Ca2Ru3O8 (#12) was studied in GGA-PBEsol, where its density of states within about 0.4 eV of the Fermi level equals 0.624 states/eV per atom, its spin polarisation near the Fermi level equals -13.60 % and its largest spin moment on one atom equals 0.329 μB.
Within r2SCAN meta-GGA, K substituting for Mo in alpha-MoB2 (P6/mmm) (1 in 8) is found to have a density of states within about 0.4 eV of the Fermi level of 0.425 states/eV per atom.
Within MS-PBEl, substitutional silicon on the carbon site (site 3 of 4) in Hf2TiC3 (#164) (substitution level 1/24) is found to have a density of states within about 0.4 eV of the Fermi level of 0.160 states/eV per atom.
Substitutional hafnium on the zirconium site in L12 ZrAl3 (#221) (substitution level 1/8) was studied in SCAN, where its density of states within about 0.4 eV of the Fermi level equals 0.407 states/eV per atom.
Within GGA-PBEsol, a sheet of Zr4SnSe10 (remark: doubtful: the result may have an error that comes from the set-up or the analysis) is found to have a density of states within about 0.4 eV of the Fermi level of 0.114 states/eV per atom.
Within r2SCAN meta-GGA, substitutional aluminum on the gallium site in Ca3Cu4Ga4 (#121) (substitution level 1/12) is found to have a density of states within about 0.4 eV of the Fermi level of 0.438 states/eV per atom.
Within r2SCAN meta-GGA, neutral interstitial hydrogen in Nb4VN5 (#187) (40-atom supercell) is found to have a density of states within about 0.4 eV of the Fermi level of 0.135 states/eV per atom.
Substitutional tellurium on the selenium site in W3VS7Se (#156) (substitution level 1/4) was studied in r2SCAN+D3(BJ), where its density of states within about 0.4 eV of the Fermi level equals 0.130 states/eV per atom, its spin polarisation near the Fermi level equals -41.76 %, its net spin moment of the cell equals 3.69 μB and its largest spin moment on one atom equals 0.926 μB.
Ag substituting for Mg in SrMg2PtGe (I4mm) (1 in 10) was studied in r2SCAN+rVV10, where its density of states within about 0.4 eV of the Fermi level equals 0.433 states/eV per atom.
Within optB88-vdW, ordered Sn0.125Si0.875 (#11) is found to have a density of states within about 0.4 eV of the Fermi level of 0.125 states/eV per atom.
Au6Cu (P4/mmm) was studied in BEEF-vdW, where its density of states within about 0.4 eV of the Fermi level equals 0.265 states/eV per atom.
A neutral palladium-on-copper antisite in LaPd8Cu4 (#12) (26-atom supercell) was studied in HSE06 hybrid DFT, where its density of states within about 0.4 eV of the Fermi level equals 0.389 states/eV per atom.